Computed values

| Formula | Space group | Case | Functional | Remark | Computed E_gap [eV] | experimental value |
|---|---|---|---|---|---|---|
| tetragonal ordered Cs0.25K0.25Na0.5MgBi | I4mm | - | PBE0 | - | 1.22 | - |
| tetragonal SiH8 | I-4m2 | - | evGW@r²SCAN | - | 12.65 | - |
| LiSb3O4Br2 | Amm2 | +1% biaxial strain in the (100) plane | r²SCAN+D4+SOC | - | 1.93 | - |
| antiperovskite La3InN | Pm-3m | - | SCAN | - | 0.00 | - |
| monoclinic Bi2Sb4SeTe8 | Cm | +2.4% biaxial strain in the (001) plane | rev-vdW-DF2 | doubtful: the gap is so narrow that the bands may be crossed or inverted | 0.09 | - |
| rhombohedral RbYSe2 | R-3m | - | PBEsol | - | 1.78 | - |
| tetragonal NaCdPS4 | I-4 | - | TPSS | - | 3.09 | - |
| cubic PuRu3C | Pm-3m | - | PBEsol+SOC | - | 0.00 | - |
| hexagonal Nb2Mn3Au | P63/mmc | - | r²SCAN-L | - | 0.00 | - |
| tetragonal MgPt4PdSb | P4/mmm | - | HSE06 | - | 0.00 | - |
| FeCo5Pd | R3m | - | PBEsol | - | 0.00 | - |
| HfTa2S2Se4 | P3m1 | +4.5% biaxial strain in the (0001) plane | HSE06+D3(BJ) | - | 0.00 | - |
| CuAlS2 | R3m | - | LDA | - | 1.20 | CuAlS2 (chalcopyrite, I-42d): band gap = 3.49 eV |
| monoclinic SnSi4O9 | C2 | - | HSE06 | - | 4.54 | - |
| Sr4In2Zn6Sn3Ge5 | Fmm2 | -1.5% biaxial strain in the (001) plane | HSE06 | - | 0.00 | - |
| trigonal Au3Cu2 | P-3m1 | +1.2% uniaxial strain along [11-20] | PBEsol | - | 0.00 | - |
| triclinic C22H24S2 | P-1 | - | DD-r²SCANH | - | 4.83 | - |
| monoclinic MgBe3Ge4P8 | C2 | -2.25% biaxial strain in the (001) plane, other dimensions held | HSE12 | - | 1.79 | - |
| orthorhombic TiVB2 | Pmc21 | at 5 GPa | r2SCAN | - | 0.00 | - |
| monoclinic NiPtAg4Cu10 | Pm | +1.5% uniaxial strain along [001] | HSE06 | - | 0.00 | - |
| Fe5Ir4 | I4/mmm | +3.6% shear strain between [110] and [001] | PBEsol+DMFT | not the ground state | 0.00 | - |
| tetragonal HgTa2O6 | P42/mnm | - | PBEsol | - | 2.27 | - |
| tetragonal Cu2RhAl3 | P4/mmm | on the lattice of Ru2RhAl3 | r2SCAN | - | 0.00 | - |
| orthorhombic Cu3AgTiTe4 | I222 | - | PBEsol | - | 0.91 | - |